First-principles data

6-atom In cluster on the clean TiSi2 (C54) (001) surface, lowest heaped or upright form / r2SCAN+rVV10 (remark: the thin slab distorts; the surface is metastable, as it has a lower form) / shortest In-In distance in the cluster: 2.90 Å / shortest distance to a surface Si atom: 2.75 Å / net Bader charge of the cluster: -0.09 e / μ_spin(cluster), Hirshfeld: 0.0 μB / cluster adhesion energy referenced to the unrelaxed gas-phase cluster in its supported shape (positive means bound): 8.63 eV
In_4 cluster on the clean RuAl(110) surface, lowest heaped or upright form / GGA-PBEsol / shortest In-In distance in the cluster: 2.89 Å / shortest distance to a surface Ru atom: 2.59 Å / net Bader charge of the cluster: 0.65 e / μ_spin(cluster), Hirshfeld: 0.0 μB / cluster adhesion energy referenced to the unrelaxed gas-phase cluster in its supported shape (positive means bound): 8.07 eV
3-atom In cluster on TiN(111) capped by 1 ML F occupying the N sites of the following layer, lowest flat-lying form / r2SCAN+rVV10 (remark: an idealized termination) / shortest In-In distance in the cluster: 3.11 Å / shortest distance to a surface F atom: 2.56 Å / net Bader charge of the cluster: 0.83 e / μ_spin(cluster), Hirshfeld: 0.0 μB / cluster adhesion energy referenced to the unrelaxed gas-phase cluster in its supported shape (positive means bound): 0.97 eV
a 6-atom In cluster on Ag(111), lowest flat-lying form / r2SCAN+rVV10 / shortest In-In distance in the cluster: 3.04 Å / shortest distance to a surface Ag atom: 2.77 Å / net Bader charge of the cluster: 1.07 e / μ_spin(cluster), Hirshfeld: 0.0 μB / cluster adhesion energy referenced to the unrelaxed gas-phase cluster in its supported shape (positive means bound): 8.30 eV
6-atom indium cluster adsorbed on the α-cristobalite SiO2(101) surface bearing 2.4 trimethylsiloxy and 2.4 OH groups per nm², lowest flat-lying form / r2SCAN+rVV10 / shortest In-In distance in the cluster: 2.80 Å / shortest distance to a surface H atom: 3.14 Å / net Bader charge of the cluster: 0.13 e / μ_spin(cluster), Hirshfeld: 0.0 μB / cluster adhesion energy referenced to the unrelaxed gas-phase cluster in its supported shape (positive means bound): 0.55 eV